First-principles data

| Compound | Symmetry | System | Theory | Remark | Result |
|---|---|---|---|---|---|
| Nb3Se4 | P63/m | 600 K | DFT-r2SCAN | metallic, and in good metals electrons carry most of the heat; by r2SCAN, their part is 1.9 W/(m K) at 300 K; the lattice part leaves out scattering by electrons, so may be too high | lattice thermal conductivity (κl) along [100] 1.5 W m-1 K-1; b-axis lattice thermal conductivity 1.5 W m-1 K-1; lattice thermal conductivity κl in the c direction 4.1 W m-1 K-1 |
| InKO6Te2 | Pnma | 300 K | DFT-r2SCAN | - | median vg of heat-carrying phonons along the direction of lowest κ 1.4 km s⁻¹; median relaxation time of heat-carrying phonons along the lowest-κ direction 11 ps |
| Ag2O9Ti4 | C2/m | positive charge carriers (holes) | HSE06+SOC | - | peak τ-scaled power factor σS²/τ at room temperature 11 ×10¹⁰ W/(m K² s); peak τ-scaled power factor σS²/τ at 600 K 15 ×10¹⁰ W/(m K² s); peak τ-scaled power factor σS²/τ at 900 K 16 ×10¹⁰ W/(m K² s) |
| AgAsHgS3 | Cc | conduction-band electrons | r²SCAN+SOC | - | thermopower S with 1e+18 carriers/cm³ at room temperature -448 μV/K; thermopower S with 1e+19 carriers/cm³ at room temperature -253 μV/K; thermopower S with 1e+20 carriers/cm³ at room temperature -87 μV/K; thermopower S with 1e+21 carriers/cm³ at room temperature -32 μV/K |